Ca3H2In (Cmcm)
functional: r2SCAN meta-GGA
E_f: -0.56 eV/atom

HoRhZn (Pnma)
functional: r2SCAN meta-GGA
E_f: -0.80 eV/atom

SSeY (P21/c)
functional: r2SCAN meta-GGA
E_f: -1.90 eV/atom

MnMo5Rh6 (Cmmm)
functional: r2SCAN meta-GGA
E_f: -0.19 eV/atom

Mn3NiPd12 (P4/mmm)
functional: r2SCAN meta-GGA
E_f: -0.26 eV/atom

CoRh2 (P-3m1)
functional: r2SCAN meta-GGA
E_f: 0.04 eV/atom

ordered Na0.2Li0.8Cl (C2/m)
functional: r2SCAN meta-GGA
E_f: -2.06 eV/atom

La8PS3Se4 (R-3m)
functional: r2SCAN+rVV10
E_f: -2.32 eV/atom

C2FeLa2 (Pnma)
functional: r2SCAN meta-GGA
E_f: -0.11 eV/atom

Ca2NiPt3Al4 (P-4m2)
functional: r2SCAN meta-GGA
E_f: -0.95 eV/atom

Co2RuZr3 (Cmmm)
functional: r2SCAN meta-GGA
E_f: -0.44 eV/atom

AuFrGa (Cmce)
functional: r2SCAN meta-GGA
E_f: -0.32 eV/atom